First-principles data

formula; space group; system; functional; remark; result
CsHgI2F; P21/m; -; r2SCAN+rVV10; -; "Hg quadrupolar coupling constant C_Q (absolute value) 319 MHz; highest ν_NQR(Hg) 160 MHz"
Ag3AsO4; C2/c; -; HSE06 + spin-orbit coupling; -; "conductivity-to-relaxation-time ratio (undoped, most conductive direction, 600 K) 4.3e-05 ×10¹⁸ per Ω m s; second-largest eigenvalue of the σ/τ tensor at zero doping and 600 K 2.7e-05 ×10¹⁸ per Ω m s; smallest principal value of intrinsic σ/τ at 600 K 1.8e-05 ×10¹⁸ per Ω m s"
CaPt2Au4; I4/mmm; -; r2SCAN; -; "V_zz(Au) 24.8 ×10²¹ V/m²; asymmetry parameter η of the Au EFG tensor 0.73; Au quadrupolar coupling constant C_Q (absolute value) 328 MHz; highest ν_NQR(Au) 178 MHz"
TiFe2Ga/CdSe(000-1) metal-semiconductor junction; -; -; r2SCAN; -; interfacial energy γ -0.23 J m⁻²
LiNbO3-type ZnTiO3; R3c; Nb on Ti's site, in the growth that favours it most; r2SCAN with HSE06 band edges; further charges may be stable; formation energy with the Fermi level at midgap -0.92 eV
Sr3Ga2; I4/mmm; -; r2SCAN+rVV10; -; "V_zz(Ga) -1.66 ×10²¹ V/m²; asymmetry parameter η of the Ga EFG tensor 0.04; Ga quadrupolar coupling constant C_Q (absolute value) 6.86 MHz; highest ν_NQR(Ga) 3.43 MHz"
BaTiF6; R-3m; O_F; r2SCAN with HSE06 band edges; -; E(+2/+3) - E_VBM 0.44 eV
MgAl2S4 on Bi2Te2S; -; -; HSE06 with a spin-orbit shift; -; "calculated E_g(Bi2Te2S) 0.576 eV; calculated E_g(MgAl2S4) 3.018 eV"
La2Si2O7; P1; Si_i, in the growth that favours it most; r2SCAN with HSE06 band edges; further charges may be stable; formation energy with the Fermi level at midgap 1.46 eV
EuAu3(CN)6·3H2O; P6_3/mcm; -; r2SCAN+rVV10; -; "V_zz(Au) -80.2 ×10²¹ V/m²; asymmetry parameter η of the Au EFG tensor 0.10; Au quadrupolar coupling constant C_Q (absolute value) 1061 MHz; highest ν_NQR(Au) 531 MHz; V_zz(C) -5.89 ×10²¹ V/m²"
RbTlSnCl4; I4mm; -; r2SCAN+rVV10 shifted to the HSE06 gap; -; direct absorption onset at α = 10 μm⁻¹ 2.39 eV
Sc2CoZn; P4/mmm; -; r2SCAN + spin-orbit coupling; -; "magnetic anisotropy energy density -0.097 MJ/m³; magneto-crystalline anisotropy energy E_MCA -0.042 meV per magnetic atom"